Computed values

crystal	system	method	remark	result
Si(111):H (1 H per top Si)	etch step (*Si)SiH2F + H2O(g) → *SiH + SiH2F(OH)(g) (H2O breaking the last Si-Si back bond), 1.15 nm² supercell	transition-state theory on r²SCAN+rVV10	this method missed its lab check on barriers	log10 of the reaction rate per free site in s⁻¹ from the gas phase at 1 Torr and 25 °C -13.5; log10 of the reaction rate per free site in s⁻¹ from the gas phase at 1 Torr and 250 °C -6.8; log10 of the reaction rate per free site in s⁻¹ from the gas phase at 1 Torr and 600 °C -3.2; base-10 logarithm of the first-order rate constant in s⁻¹ for reaction of the adsorbed reactant at 25 °C -7.5; base-10 logarithm of the first-order rate constant in s⁻¹ for reaction of the adsorbed reactant at 250 °C 0.3
low-quartz SiO₂ (0001) surface covered with geminal silanols at 9.7 OH groups per nm²	etch step (*O)2SiF2 + CH3F(g) → (*O)SiF3 + *OCH3 (CH3F breaking the Si-O back bond), 1.44 nm² supercell	transition-state theory on HSE06-D3(BJ)//r²SCAN+rVV10 with a CCSD(T) cluster correction	r2SCAN+rVV10 missed its lab check on barriers	log10 of the reaction rate per free site in s⁻¹ from the gas phase at 1 Torr and 25 °C -52.1; log10 of the reaction rate per free site in s⁻¹ from the gas phase at 1 Torr and 250 °C -29.2; log10 of the reaction rate per free site in s⁻¹ from the gas phase at 1 Torr and 600 °C -16.8; base-10 logarithm of the first-order rate constant in s⁻¹ for reaction of the adsorbed reactant at 25 °C -48.6; base-10 logarithm of the first-order rate constant in s⁻¹ for reaction of the adsorbed reactant at 250 °C -23.3; base-10 logarithm of the first-order rate constant in s⁻¹ for reaction of the adsorbed reactant at 600 °C -9.7
Si0.5Ge0.5(100)-(2×1), with one H on each dimer atom	etch step (*Ge)2(*SiH)GeH + H2O(g) → (*Ge)2(*SiH)Ge(OH) + H2(g) (H2O replacing H), 1.22 nm² cell	transition-state theory on r²SCAN+rVV10	this method missed its lab check on barriers; one random arrangement of the alloy	log10 of the reaction rate per free site (s⁻¹) from the gas at 1 Torr and 25 °C -20.9; log10 of the reaction rate per free site (s⁻¹) from the gas at 1 Torr and 250 °C -10.9; log10 of the reaction rate per free site (s⁻¹) from the gas at 1 Torr and 600 °C -5.4; log10 of the first-order rate constant in s⁻¹ for reaction of the adsorbed reactant at 25 °C -15.4; log10 of the first-order rate constant in s⁻¹ for reaction of the adsorbed reactant at 250 °C -4.0
H-terminated Ge(110) except at the reaction site	reaction SiHCl3(g) → SiCl3* + H* (dissociative adsorption) at two bonded surface atoms (bare Ge and bare Ge), surface cell area 1.36 nm²	transition-state theory on r²SCAN+rVV10	this method missed its lab check on barriers	log10 of the reaction rate per free site in s⁻¹ from the gas at 1 Torr and 300 °C -3.6; log10 of the reaction rate per free site in s⁻¹ from the gas at 1 Torr and 400 °C -2.9; log10 of the reaction rate per free site in s⁻¹ from the gas at 1 Torr and 500 °C -2.4; log₁₀ of the first-order rate constant for reaction from the adsorbed state, in s⁻¹, at 300 °C 4.4; log₁₀ of the first-order rate constant for reaction from the adsorbed state, in s⁻¹, at 400 °C 5.5; log₁₀ of the first-order rate constant for reaction from the adsorbed state, in s⁻¹, at 500 °C 6.3
β-Si₃N₄(0001) with 6.0 × 10^14 cm⁻² NH₂ and 6.0 × 10^14 cm⁻² NH	etch step (*N)2(*NH)Si(NH2) + HF(g) → (*N)2SiF(NH2)···*NH2 (HF adding across the Si-N back bond (to *NH), with a neighbouring group of the surface as the proton's relay), surface unit cell of 1.50 nm²	transition-state theory on ωB97M-V//r²SCAN+rVV10 with a CCSD(T) cluster correction	r2SCAN+rVV10 missed its lab check on barriers	log10 of the reaction rate per free site (s⁻¹) from the gas at 1 Torr and 250 °C -5.9; log10 of the reaction rate per free site (s⁻¹) from the gas at 1 Torr and 600 °C -2.7; log10 of the first-order rate constant in s⁻¹ for reaction of the adsorbed reactant at 25 °C -12.0; log10 of the first-order rate constant in s⁻¹ for reaction of the adsorbed reactant at 250 °C -1.6; log10 of the first-order rate constant in s⁻¹ for reaction of the adsorbed reactant at 600 °C 4.0
otherwise clean AlN(10-10)	reaction In(CH3)3(g) + NH2* → NH(In(CH3)2)* + CH4(g) (exchange with a surface group; the two bonds swap partners) at a surface Al atom, a neighbouring N bears H, 1.23 nm² cell	transition-state theory on r²SCAN+rVV10	not checked against measurements; the reference surface relaxed to a lower form; the surface rearranged as it relaxed	log10 of the reaction rate per free site in s⁻¹ from the gas at 1 Torr and 1100 °C 2.0; log10 of the reaction rate per free site in s⁻¹ from the gas at 1 Torr and 1350 °C 1.7; log10 of the reaction rate per free site in s⁻¹ from the gas at 1 Torr and 1600 °C 1.5; log₁₀ of the first-order rate constant for reaction from the adsorbed state, in s⁻¹, at 1100 °C 7.1; log₁₀ of the first-order rate constant for reaction from the adsorbed state, in s⁻¹, at 1350 °C 8.1; log₁₀ of the first-order rate constant for reaction from the adsorbed state, in s⁻¹, at 1600 °C 8.8
otherwise H-terminated 4H-SiC(0001) with bilayer steps	reaction SiF4(g) → SiF3* + F* (dissociative adsorption; SiF3 goes to the C atom and F to the Si atom) at an atom of a step's edge and a top atom bonded to it (bare C and bare Si), surface cell area 2.62 nm²	transition-state theory on RPBE//r²SCAN+rVV10	r2SCAN+rVV10 missed its lab check on barriers	log10 of the reaction rate per free site in s⁻¹ from the gas at 1 Torr and 1100 °C 0.1; log10 of the reaction rate per free site in s⁻¹ from the gas at 1 Torr and 1350 °C 0.5; log10 of the reaction rate per free site in s⁻¹ from the gas at 1 Torr and 1600 °C 0.8
H-covered InP(001)-2×2	reaction Zn(C2H5)2(g) + H* → ZnC2H5* + C2H6(g) (exchange with a surface group; the molecule's C atom bonds to the surface group's H atom, and the rest of the molecule stays on the surface) at a surface P atom, one H on each dimer, 1.39 nm² cell	transition-state theory on rev-vdW-DF2//r²SCAN+rVV10	not checked against measurements	log10 of the reaction rate per free site in s⁻¹ from the gas at 1 Torr and 400 °C -1.8; log10 of the reaction rate per free site in s⁻¹ from the gas at 1 Torr and 550 °C -1.3; log10 of the reaction rate per free site in s⁻¹ from the gas at 1 Torr and 700 °C -0.9; log₁₀ of the first-order rate constant for reaction from the adsorbed state, in s⁻¹, at 400 °C 5.9; log₁₀ of the first-order rate constant for reaction from the adsorbed state, in s⁻¹, at 550 °C 7.1; log₁₀ of the first-order rate constant for reaction from the adsorbed state, in s⁻¹, at 700 °C 8.0
H-terminated Si(001)-(2×1) apart from the reaction site, with one Sn atom in the nearest equivalent top-layer site not bonded to the reaction site	reaction SiHCl3(g) → SiHCl2* + Cl* (dissociative adsorption) at the two atoms of one dimer (bare Si and bare Si), surface cell area 2.36 nm²	transition-state theory on rev-vdW-DF2//r²SCAN+rVV10	r2SCAN+rVV10 missed its lab check on barriers	log10 of the reaction rate per free site in s⁻¹ from the gas at 1 Torr and 400 °C 2.0; log10 of the reaction rate per free site in s⁻¹ from the gas at 1 Torr and 600 °C 1.9; log10 of the reaction rate per free site in s⁻¹ from the gas at 1 Torr and 800 °C 1.9; log10 of the reaction rate per free site in s⁻¹ from the gas at 1 Torr and 1000 °C 1.9; log₁₀ of the first-order rate constant for reaction from the adsorbed state, in s⁻¹, at 400 °C 10.4; log₁₀ of the first-order rate constant for reaction from the adsorbed state, in s⁻¹, at 600 °C 10.7
H-terminated Si(001)-(2×1) with a subsurface P neighbour (one atom, just below the reaction site)	reaction Si2H6(g) + H* → SiH3* + SiH4(g) (exchange with a surface group; the molecule's Si atom gives one of its own H atoms to the leaving group, and takes the surface's) at a surface Si atom, surface cell area 2.36 nm²	transition-state theory on rev-vdW-DF2//r²SCAN+rVV10	not checked against measurements	log10 of the reaction rate per free site in s⁻¹ from the gas at 1 Torr and 400 °C -8.8; log10 of the reaction rate per free site in s⁻¹ from the gas at 1 Torr and 600 °C -6.2; log10 of the reaction rate per free site in s⁻¹ from the gas at 1 Torr and 800 °C -4.5; log10 of the reaction rate per free site in s⁻¹ from the gas at 1 Torr and 1000 °C -3.3; log₁₀ of the first-order rate constant for reaction from the adsorbed state, in s⁻¹, at 400 °C -0.3; log₁₀ of the first-order rate constant for reaction from the adsorbed state, in s⁻¹, at 600 °C 2.7